DFT results

| crystal | symmetry | case | method | remark | result |
|---|---|---|---|---|---|
| monoclinic HfO2 | P21/c | Nb on Hf's site next to interstitial H, charge +1, spin 1/2, about C1 symmetry, nucleus: Hf with 7 O at 2.04 to 2.24 Å, 3.38 Å from the atom with the most spin | HSE06 | - | net spin on the atom (in its Voronoi cell) 0.006 electrons; net d spin on the atom (in its PAW sphere) 0.004 electrons |
| 4H-CSi | P6₃mc | complex of a phosphorus substitutional on silicon and a beryllium substitutional on silicon, 4H polytype, charge 0, spin 1/2, on the hexagonal site of Si and the quasi-cubic site of Si, about C1 symmetry, nucleus: C with 1 Be at 1.81 Å and 3 Si at 1.84 to 1.86 Å, 3.2 Å from the atom with the most spin | r2SCAN on HSE06 geometries | - | net spin on the atom (in its Voronoi cell) 0.058 electrons |
| HfZrO4 | Pc | Al on Zr's site next to F on O's site, polar orthorhombic phase, Hf and Zr in alternate (001) planes, charge -1, spin 1/2, on the O site with 1 Hf and 2 Zr at a mean 2.11 Å, about C1 symmetry, nucleus: Hf with 7 O at 2.06 to 2.28 Å, 3.57 Å from the atom with the most spin | r2SCAN on HSE06 geometries | - | net spin on the atom (in its Voronoi cell) 0.004 electrons |
| rutile O₂Sn | - | cadmium substitutional on tin, charge -1, spin 1/2, about C2h symmetry, nucleus: Sn with 6 O at 1.98 to 2.08 Å, 3.89 Å from the atom with the most spin, mean of 2 alike | HSE06 | - | net spin on the atom (in its Voronoi cell) 0.000 electrons; net s spin on the atom (in its PAW sphere) -0.001 electrons |
| rutile O₂Ti | - | nickel substitutional on titanium, charge +1, spin 1/2, about C1 symmetry, nucleus: Ti with 6 O at 1.82 to 2.24 Å, 2.24 Å from the atom with the most spin | DD-PBE0 on HSE06 geometries | this charge is never the stable one; the ground state is unsure | net spin on the atom (in its Voronoi cell) -0.015 electrons |
| diamond cubic Si | Fd-3m | Ge on Si's site next to interstitial Cu, charge 0, spin 1/2, about C2v symmetry, nucleus: Cu with 9 Si at 2.42 to 2.76 Å and 1 Ge at 2.79 Å, part of the defect and with the most spin | HSE06 | probably depends on the cell's size | net spin on the atom (in its Voronoi cell) 0.104 electrons; net s spin on the atom (in its PAW sphere) 0.053 electrons; net p spin on the atom (in its PAW sphere) 0.002 electrons; net d spin on the atom (in its PAW sphere) -0.008 electrons |
| zinc blende AsGa | - | complex of a sulfur substitutional on arsenic and a gallium-on-arsenic antisite defect, charge 0, spin 1/2, about C1 symmetry, nucleus: Ga with 1 Ga at 2.43 Å and 3 As at 2.46 to 2.51 Å, 2.43 Å from the atom with the most spin | HSE06 | sensitive to the k-mesh | net spin on the atom (in its Voronoi cell) 0.067 electrons; net s spin on the atom (in its PAW sphere) 0.013 electrons; net p spin on the atom (in its PAW sphere) 0.045 electrons; net d spin on the atom (in its PAW sphere) 0.007 electrons |
| monoclinic O₂Zr | P2₁/c | complex of a tantalum substitutional on zirconium and a lanthanum substitutional on zirconium, charge +1, spin 1/2, about C1 symmetry, nucleus: Zr with 7 O at 2.01 to 2.71 Å, 2.71 Å from the atom with the most spin | HSE06 | a lower, rearranged state exists | net spin on the atom (in its Voronoi cell) -0.012 electrons; net s spin on the atom (in its PAW sphere) -0.002 electrons; net p spin on the atom (in its PAW sphere) -0.001 electrons; net d spin on the atom (in its PAW sphere) -0.008 electrons |